DFT results

tetragonal Sr2MgPd4Si3 in P-4m2, lead replacing silicon (4-fold site), substituted fraction x = 1/12 by GGA-PBEsol → D(E) averaged from about 0.4 eV below to about 0.4 eV above EF 0.512 states/eV per atom
monoclinic Ba2HgO2Br2 in C2/m, (010) facet, t_film = 10.6 Å by r²SCAN+D4 → electron affinity (EA) 1.64 eV
tetragonal Na2H4AlO4Cl in P4/nmm, neutral native chlorine interstitial, 48-atom supercell, elemental reference states by DFT-LDA (remark: doubtful: it includes the strain energy of another functional's geometry) → formation enthalpy 1.44 eV
Nb3CN2 in Immm by GGA-PBEsol → ΔHf -1.05 eV atom⁻¹
tetragonal LaPtGa3 in I4mm by GGA-PBEsol → mean atomic volume 19.6 Å3/atom
orthorhombic LiH2AsOF6 in Imma, manganese replacing lithium, substituted fraction x = 1/4 by r²SCAN (remark: doubtful: two programs disagree under PBEsol) → substitution energy 2.40 eV
TiTa in P4/nmm, (001) surface, 6.4 Å film by r²SCAN+rVV10 (remark: doubtful: it includes the strain energy of another functional's geometry) → surface formation energy 1.77 J/m²
Co8Ni in I4/mmm by r²SCAN → D(E) averaged from about 0.4 eV below to about 0.4 eV above EF 0.824 states/eV per atom, spin polarisation near the Fermi level -67.22 %, maximum site-projected spin moment 1.953 Bohr magnetons
monoclinic disodium cyanamide (Na2CN2) in C2/m, (100) facet, t_film = 11.8 Å by SOGGA (remark: doubtful: it includes the strain energy of another functional's geometry) → surface formation energy 0.60 J/m²
Ca2Pt3CuAl4 in P-4m2, neutral Al-on-Pt antisite (4-fold site), 30-atom cell, from the pure elements by vdW-DF3-opt1 (remark: doubtful: it includes the strain energy of another functional's geometry) → formation enthalpy 1.81 eV
rhombohedral Hf3Ti5N8 in R-3m by PET-OMat-S (machine-learned potential) → ΔHf -1.77 eV atom⁻¹
Ni4Au3Al in Fmmm by GGA-PBEsol (remark: doubtful: the average over energy may be far from the value at the Fermi level itself, and can even change the other way) → D(E) averaged from about 0.4 eV below to about 0.4 eV above EF 0.852 states/eV per atom